First-principles data

Q: What does SCAN give for SnSbTe3 [P21/m]?
A: The electronic DOS in a window of about ±0.2 eV centered on the Fermi energy is 0.475 states/eV per atom.

Q: What does WC give for LaAu2Si2 [I4/mmm]?
A: The electronic DOS in a window of about ±0.2 eV centered on the Fermi energy is 0.275 states/eV per atom.

Task: estimate the DFT-PBEsol result for YAu2Zn3 [P6/mmm] (using the YNi2Zn3 cell parameters).
Answer: electronic DOS in a window of about ±0.2 eV centered on the Fermi energy 0.416 states/eV per atom, Drude plasma energy ħω_p averaged over directions 5.639 eV, intraband plasma energy for polarisation parallel to the basal plane 4.840 eV, Drude ħω_p (c-axis component) 6.966 eV, direction-averaged ρλ 11.88 10⁻¹⁶ Ω m² and ab-plane ρ × λ 13.83 10⁻¹⁶ Ω m²

Task: estimate the DFT (LDA) result for In3As2 [R-3m] (using the Sc3As2 cell parameters).
Answer: electronic DOS in a window of about ±0.2 eV centered on the Fermi energy 0.434 states/eV per atom

Q: What does hybrid DFT (HSE06) give for L12 NbRu3 [Pm-3m] ([001] axis strained uniaxially by +2%)?
A: The electronic DOS in a window of about ±0.2 eV centered on the Fermi energy is 0.899 states/eV per atom, the average Fermi velocity is 5.906 10⁵ m/s, the energy relative to the unstrained structure is 4.711 meV atom⁻¹ and the uniaxial stress (+ tensile, − compressive) is 5.154 GPa.

Task: estimate the TM result for CdSn2As2 [R-3m] (+4.5% shear strain between [11-20] and [1-100]).
Answer: electronic DOS in a window of about ±0.2 eV centered on the Fermi energy 0.288 states/eV per atom

Task: estimate the AM05 result for Ni2B [I4/mcm] ([001] axis strained uniaxially by +1.2%).
Answer: electronic DOS in a window of about ±0.2 eV centered on the Fermi energy 0.602 states/eV per atom

Q: What does MS2 give for TiRh3 [Pm-3m]?
A: The electronic DOS in a window of about ±0.2 eV centered on the Fermi energy is 0.770 states/eV per atom and the average Fermi velocity is 4.442 10⁵ m/s.

Q: What does HISS+SOC give for VRu2Zn [Fm-3m] (at 10 GPa)?
A: The electronic DOS in a window of about ±0.2 eV centered on the Fermi energy is 0.581 states/eV per atom and the average Fermi velocity is 4.564 10⁵ m/s.

Task: estimate the MGGAC result for Ti2VIr2CuGa2 [P-4m2].
Answer: electronic DOS in a window of about ±0.2 eV centered on the Fermi energy 0.219 states/eV per atom, DOS spin polarization near EF 32.10 % and maximum atom-resolved spin moment 2.109 μ_B

Task: estimate the hybrid DFT (HSE06) result for Cu5Sn2 [P4/mmm] (on the lattice of Pt5Sn2).
Answer: electronic DOS in a window of about ±0.2 eV centered on the Fermi energy 0.266 states/eV per atom

Task: estimate the DFT-PBEsol result for NiPd5Ag2 [P2/m] (on the lattice of Pd5PtAg2).
Answer: electronic DOS in a window of about ±0.2 eV centered on the Fermi energy 1.310 states/eV per atom, DOS spin polarization near EF -49.65 % and maximum atom-resolved spin moment 0.953 μ_B